Computed values

formula, symmetry, system, method, remark, result
HoFe2Ge2, I4/mmm, "(103) surface, ending in Fe over Ge", r²SCAN, -, surface energy 1.26 J/m2
lanthanum yttrium selenide (LaY3Se6), #11, "(001)-oriented surface, top layer a half-occupied layer of Y, then Se, from the bulk band edges", HSE, -, ionization energy 5.06 eV
HfSiO4, I41/amd, P on Si's site next to Y on Hf's site, HSE, -, "binding energy of the complex (E_F at the VBM, energy cost of separating the pair) 0.19 eV; binding energy of the complex (E_F at midgap, energy cost of separating the pair) 0.49 eV; binding energy of the complex (neutral pair from neutral constituents, energy cost of separating the pair) 6.85 eV"
zinc-blende BAs, -, As antisite on the B site next to a H interstitial (As_B–H_i), HSE, -, "binding energy of the complex (E_F at the VBM, energy cost of separating the pair) 0.27 eV; binding energy of the complex (E_F at midgap, energy cost of separating the pair) 1.73 eV; binding energy of the complex (E_F at the CBM, energy cost of separating the pair) 0.74 eV; binding energy of the complex (neutral pair from neutral constituents, energy cost of separating the pair) 1.45 eV"
B1 PbS, -, Bi dopant on a Pb site (Bi_Pb), r2SCAN+rVV10 with HSE06 band edges, further charges may be stable, (1+/0) CTL above the VBM 0.80 eV; (1+/0) CTL below the CBM 0.00 eV
bismuth oxide (Bi4O7), #2, "N dopant on an O site (N_O), 2i position, fractional coordinates 0.11, 0.91, 0.77", r2SCAN with HSE06 band edges, -, number of unpaired electrons (q = +3) 0.00; number of unpaired electrons (q = +2) 1; number of unpaired electrons (q = +1) 0.00; number of unpaired electrons (q = -1) 0.00
potassium gold phosphide (K5AuP2), #194, Er dopant on an Au site (Er_Au), HSE, 4f levels left out, (1+/0) CTL above the VBM 0.55 eV; (1+/0) CTL below the CBM 0.68 eV
Sr2TaN3, C2/c, Ti on Ta's site, HSE, -, (3+/2+) CTL above the VBM 0.43 eV; (3+/2+) CTL below the CBM 3.08 eV